Calculated properties

Cu$_{2}$ThSi$_{2}$ (space group P4/nmm, #129) | PET-MAD-S 1.6 (machine-learned potential) | C$_{44}$: 32.99 GPa | VRH Poisson's ratio: 0.340 | polycrystalline longitudinal elastic wave velocity v$_{l}$: 4.570 km s⁻¹ | speed of sound (shear waves, polycrystal): 2.252 km s⁻¹ | Θ$_{D}$ (elastic): 295.8 K
Cd4S3Se (space group P3m1) | Stillinger-Weber (force field) | C$_{44}$: 36.02 GPa | VRH Poisson's ratio: 0.232 | polycrystalline longitudinal elastic wave velocity v$_{l}$: 4.667 km s⁻¹ | speed of sound (shear waves, polycrystal): 2.759 km s⁻¹ | Θ$_{D}$ (elastic): 309.0 K
TiSn3Se8 (space group P-3m1) | MACE-MPA-0+D3(BJ) (machine-learned potential) | C$_{44}$: 7.75 GPa | VRH Poisson's ratio: 0.216
MnCu$_{3}$Sb$_{2}$ (space group P4mm, #99) | MACE-MPA-0 (machine-learned potential) | C$_{44}$: 26.12 GPa | VRH Poisson's ratio: 0.336 | polycrystalline longitudinal elastic wave velocity v$_{l}$: 3.622 km s⁻¹ | speed of sound (shear waves, polycrystal): 1.801 km s⁻¹ | Θ$_{D}$ (elastic): 234.0 K